Simulation summary

| crystal | symmetry | functional | remark | formation energy per atom [eV per atom] | experiment |
|---|---|---|---|---|---|
| Co<sub>2</sub>Cu<sub>2</sub>Ni | C2/m, monoclinic | MS-PBEl | doubtful: it includes the strain energy of another functional's geometry | 0.08 | - |
| Hf<sub>3</sub>RhCo<sub>2</sub> | P4/mmm, tetragonal | HSE | doubtful: it includes the strain energy of another functional's geometry | -0.72 | - |
| NbCo<sub>4</sub>Al<sub>5</sub> | P4/mmm, tetragonal | GGA-PBEsol | - | -0.56 | - |
| Ag<sub>4</sub>CdHgBr<sub>8</sub> | Amm2, orthorhombic | PET-OMAD-S (machine-learned potential) | - | -0.53 | - |
| YGeS | P4/nmm, tetragonal | PET-OMAD-S (machine-learned potential) | - | -1.46 | - |
| RuPSe | P2<sub>1</sub>/c, monoclinic | PET-OMAD-S (machine-learned potential) | - | -0.54 | - |
| BeCdHg2Te4 | I-4 | MACE-MPA-0 (machine-learned potential) | - | -0.29 | - |
| La2CoPtGe4 | Amm2 | HSE | doubtful: it includes the strain energy of another functional's geometry | -0.83 | - |
| B<sub>2</sub>CS | I-42d, tetragonal | r²SCAN | - | -0.26 | - |
| β-quartz germania | P6<sub>2</sub>22, hexagonal | GGA-PBEsol | - | -1.63 | GeO2 (phase not stated): formation enthalpy -580 kJ/mol (298 K) |
| Ni4TeSSe6 | Cm | MACE-MPA-0 (machine-learned potential) | doubtful: it includes the strain energy of another functional's geometry | -0.25 | - |
| CuAg4Au3Al | Cm | DFT-LDA | doubtful: it includes the strain energy of another functional's geometry | -0.09 | - |
| BaCoGa<sub>6</sub> | P4/mmm, tetragonal | SOGGA | doubtful: it includes the strain energy of another functional's geometry | -0.35 | - |
| AuCuSn3 | P-1 | r²SCAN | doubtful: it includes the strain energy of another functional's geometry | 0.06 | - |
| LiCdInTeSe2 | P1 | GGA-PBEsol | - | -0.66 | - |
| Sr2Ir2Si5Ge | Amm2 | r²SCAN | - | -0.64 | - |
| PtPd<sub>4</sub>Ag<sub>3</sub>Au | Imm2, orthorhombic | PET-OMAD-S (machine-learned potential) | - | -0.03 | - |
| Co2Ga3Sn | Fmm2 | AM05 | doubtful: it includes the strain energy of another functional's geometry | -0.23 | - |
| Na<sub>2</sub>Li<sub>2</sub>CaBi<sub>2</sub> | R-3m, rhombohedral | r2SCAN+SOC | doubtful: it includes the strain energy of another functional's geometry | -0.69 | - |
| HfScMn<sub>4</sub>Al<sub>8</sub> | P4/mmm, tetragonal | MS1 | doubtful: it includes the strain energy of another functional's geometry | -0.30 | - |
| Ti<sub>2</sub>NiSi<sub>2</sub> | P4/mbm, tetragonal | SCAN | doubtful: it includes the strain energy of another functional's geometry | -0.77 | - |
| MgZnSe<sub>2</sub> | Pm, monoclinic | PET-OMat-S+D3(BJ) (machine-learned potential) | - | -0.93 | - |
| IrI3 | C2/m | rev-vdW-DF2 | - | -0.39 | - |
| AgCuIn<sub>2</sub>Se<sub>4</sub> | I-42m, tetragonal | PET-OMAD-S (machine-learned potential) | - | -0.38 | - |
| Sr2In3GaO8 | R-3m | GGA-PBEsol | - | -2.02 | - |
| WAs | I4<sub>1</sub>md, tetragonal | r2SCAN+rVV10 | doubtful: it includes the strain energy of another functional's geometry | 0.14 | - |
| TaPd | P4/mmm | MACE-MPA-0 (machine-learned potential) | - | -0.31 | - |
| CsCrTe2 | R-3m | MS0 | doubtful: it includes the strain energy of another functional's geometry | -0.70 | - |
| CaMg<sub>2</sub>Cu<sub>2</sub> | Cmc2<sub>1</sub>, orthorhombic | GGA-PBEsol | - | -0.07 | - |
| Cd<sub>3</sub>Se<sub>2</sub>Te | Imm2, orthorhombic | r2SCAN+SOC | doubtful: it includes the strain energy of another functional's geometry | -0.68 | - |
| Pd6Sb2P | P-62m | r2SCAN+SOC | doubtful: it includes the strain energy of another functional's geometry | -0.41 | - |
| CdAt<sub>2</sub> | P-3m1, trigonal | GGA-PBEsol | doubtful: it includes the strain energy of another functional's geometry | -0.58 | - |